First-principles data

amorphous SiO2 with 4.1 OH per 100 Å² of surface, isopropanol adsorbed, slab cell with a surface area of 1.45 nm²; transition-state theory on ωB97M-V//r2SCAN+rVV10 (remark: not checked against measurements; one patch of a glass that a learned potential made; the slab has a lower form); Arrhenius activation energy of molecular desorption (250 °C): 0.96 eV; log10 of the rate constant of molecular desorption in s⁻¹ (150 °C): 5.8; log10 of the rate constant of molecular desorption in s⁻¹ (250 °C): 8.0; log10 of the rate constant of molecular desorption in s⁻¹ (350 °C): 9.5; log10 of the rate constant of molecular desorption in s⁻¹ (450 °C): 10.5
clean (0001) facet of Ru, bis(ethylcyclopentadienyl)ruthenium adsorbed on a full inhibitor layer of trimethylamine (bound by NMe3 → C3H8N* + ½ H2; 3.2 per nm²), slab cell with a surface area of 1.57 nm²; transition-state theory on optB88-vdW//r2SCAN+rVV10 (remark: not checked against measurements; with estimated vibrations); Arrhenius activation energy of molecular desorption (250 °C): 0.83 eV; log10 of the rate constant of molecular desorption in s⁻¹ (150 °C): 8.3; log10 of the rate constant of molecular desorption in s⁻¹ (250 °C): 10.2; log10 of the rate constant of molecular desorption in s⁻¹ (350 °C): 11.5
bare W(110), TaCl5 adsorbed on a full inhibitor layer of (dimethylamino)trimethylsilane (bound by SiMe3(NMe2) → SiC5H14N* + ½ H2; 2.0 per nm²), less one molecule per cell,, 1.48 nm² cell; transition-state theory on r2SCAN+rVV10 (remark: not checked against measurements; with estimated vibrations); Arrhenius activation energy of molecular desorption (400 °C): 5.01 eV; log10 of the prefactor of molecular desorption in s⁻¹ (400 °C): 17.8; log10 of the rate constant of molecular desorption in s⁻¹ (250 °C): -30.5; log10 of the rate constant of molecular desorption in s⁻¹ (400 °C): -19.7; log10 of the rate constant of molecular desorption in s⁻¹ (550 °C): -12.9
amorphous Al2O3 with 7.2 OH per 100 Å² of surface, bis(tert-butylimido)bis(dimethylamido)molybdenum adsorbed on a full inhibitor layer of bis(dimethylamino)dimethylsilane (bound by SiMe2(NMe2)2 + H* → SiC4H12N* + C2H7N; 1.8 per nm²), less one molecule per cell,, slab cell with a surface area of 1.11 nm²; transition-state theory on r2SCAN+rVV10 (remark: not checked against measurements; crowded by its periodic images; it binds more strongly between the inhibitors; one patch of a glass that a learned potential made; rates may be too high at low temperature; the slab has a lower form; with estimated vibrations); Arrhenius activation energy of molecular desorption (250 °C): 1.14 eV; log10 of the prefactor of molecular desorption in s⁻¹ (250 °C): 19.7; log10 of the rate constant of molecular desorption in s⁻¹ (150 °C): 6.1; log10 of the rate constant of molecular desorption in s⁻¹ (250 °C): 8.7; log10 of the rate constant of molecular desorption in s⁻¹ (350 °C): 10.5